First-principles data

| formula | system | method | remark | result |
|---|---|---|---|---|
| Ge-I | Ga–S complex (GaGe–SGe), at the measured lattice, charge 0, spin 1/2, about C3v symmetry, nucleus: Ge with 4 Ge at 2.45 to 2.46 Å, 3.94 Å from the atom with the most spin, mean of 6 alike | HSE06 hybrid DFT | the cell is far too small for this state; sensitive to the k-mesh | net unpaired spin inside the atomic Voronoi polyhedron 0.016 electrons; s contribution to the site's PAW-sphere spin magnetisation 0.005 electrons; PAW-sphere p spin population of the atom 0.003 electrons; d-orbital spin population in the atom's PAW sphere 0.001 electrons |
| Si–O bond cleavage in the silicon oxynitride cluster model Si(NH2)2(OH)-OSiH3 by H2F3⁻ in aqueous solution | explicit solvation by 3 further H2O, 1 mol dm⁻³ etchant, by an associative mechanism | LC-ωPBE-D3(BJ)/SMD//B3LYP-D4 | this method missed its lab check | Gibbs energy of the third reaction intermediate (adduct) minus the summed Gibbs energies of the individual reactants at 25 °C -88.2 kJ/mol; free energy of the Si–O bond-breaking transition state TS4 relative to the isolated reactants at 25 °C 7.7 kJ/mol; Gibbs free energy change from the separated reactants to the product complex at 25 °C -68.3 kJ/mol |